Simulation summary

r2SCAN+rVV10 predicts that the reaction H(g) → H(surface) on monolayer-H-terminated 4H-SiC(0001), one H per surface Si atom, after adsorbing 12.2 H per nm² (0.98 nm² surface cell) (remark: this method missed its lab check on metals; a rebuilt layer, which a real surface needn't reach; on the hexagonally stacked one of this polytype's two terraces) has a mean energy of reaction for building up this coverage from zero of -2.15 eV.
RPBE//r2SCAN+rVV10 predicts that the reaction HBr(g) → Br(surface) + 1/2 H2(g) on bare Mo(211) following bromine adsorption, 8.3 × 10¹⁴ cm⁻² Br added (0.97 nm² surface cell) (remark: r2SCAN+rVV10 missed its lab check; r2SCAN+rVV10's magnetism here may be an artefact) has a mean energy of reaction for building up this coverage from zero of -1.64 eV.
RPBE//r2SCAN+rVV10 gives the reaction N(surface) + O2(g) → 2 O(surface) + 1/2 N2(g) on initially bare ZrN(100), after replacing 1.2 N per nm² by 2 O each (0.84 nm² cell) (remark: not checked against measurements) a mean energy of reaction for building up this coverage from zero of -5.19 eV.
rev-vdW-DF2//r2SCAN+rVV10 gives the reaction 1/2 Cl2(g) → Cl(surface) on bare Ir(100) following chlorine adsorption, 13.6 × 10¹⁴ cm⁻² Cl added (1.18 nm² surface cell) (remark: r2SCAN+rVV10 missed its lab check; a rebuilt layer, which a real surface needn't reach) a mean energy of reaction for building up this coverage from zero of -1.38 eV and a mean reaction energy between 10.2 nm⁻² and this coverage of -0.43 eV.
rev-vdW-DF2//r2SCAN+rVV10 gives the reaction 1/2 I2(g) → I(surface) on initially bare Ge(100), with buckled dimers (p(2×2)), after adsorbing 9.4 I per nm² (1.28 nm² cell) (remark: r2SCAN+rVV10 missed its lab check on metals; a rebuilt layer, which a real surface needn't reach) a mean energy of reaction for building up this coverage from zero of -1.05 eV and a mean reaction energy between 7.8 nm⁻² and this coverage of -0.51 eV.
rev-vdW-DF2//r2SCAN+rVV10 gives the reaction O(surface) + 2 HCl(g) → 2 Cl(surface) + H2O(g) on Cl-substituted α-Al2O3(1-102) (initially bare, 0.8 O replaced per nm², 2 Cl per replaced O) (1.22 nm² surface cell) (remark: not checked against measurements) a mean energy of reaction for building up this coverage from zero of -1.03 eV.
HSE06//r2SCAN+rVV10 gives the reaction F(g) → F(surface) on F-adsorbed GaAs(110) (θ = 1.5 F/nm², initially adsorbate-free surface) (1.35 nm² surface cell) (remark: r2SCAN+rVV10 missed its lab check on metals; a rebuilt layer, which a real surface needn't reach) a mean energy of reaction for building up this coverage from zero of -3.85 eV.
HSE06//r2SCAN+rVV10 predicts that the reaction NH2(surface) + 1/2 Cl2(g) → Cl(surface) + 1/2 N2(g) + H2(g) on β-Si3N4(10-10) terminated by 4.5 NH2 and 4.5 NH per nm², after substitution of 0.8 NH2 per nm² by Cl (1.32 nm² surface cell) (remark: not checked against measurements) has a mean energy of reaction for building up this coverage from zero of -0.23 eV.
r2SCAN+rVV10 predicts that the reaction HBr(g) → Br(surface) + 1/2 H2(g) on bare Pd(111) following bromine adsorption, 11.4 × 10¹⁴ cm⁻² Br added (0.79 nm² surface cell) (remark: this method missed its lab check; a rebuilt layer, which a real surface needn't reach; its electronic state is in doubt; r2SCAN+rVV10's magnetism here may be an artefact) has a mean energy of reaction for building up this coverage from zero of -0.81 eV.
r2SCAN+rVV10 gives the reaction 2 N(surface) + 3 H2O(g) → 3 O(surface) + 2 NH3(g) on initially bare GaN(10-10), after replacing 2 N by 3 O at 1.0 places per nm² (0.99 nm² surface cell) (remark: not checked against measurements) a mean energy of reaction for building up this coverage from zero of -3.16 eV.
r2SCAN+rVV10 predicts that the reaction HBr(g) → HBr(surface, split or whole) on TiO2-terminated tetragonal SrTiO3(001), initially clean, with 5.0 HBr nm⁻² adsorbed (1.21 nm² surface cell) (remark: not checked against measurements; a rebuilt layer, which a real surface needn't reach) has a mean energy of reaction for building up this coverage from zero of -1.77 eV and a mean reaction energy between 2.5 nm⁻² and this coverage of -1.63 eV.
HSE06//r2SCAN+rVV10 gives the reaction HF(g) → HF(surface, split or whole) on fluorinated MgO(111) with a bridging-F density of 13.1 nm⁻² and a HF coverage of 8.7 nm⁻² (0.92 nm² surface cell) (remark: not checked against measurements; a rebuilt layer, which a real surface needn't reach) a mean energy of reaction for building up this coverage from zero of -1.17 eV and a mean reaction energy between 6.6 nm⁻² and this coverage of -1.36 eV.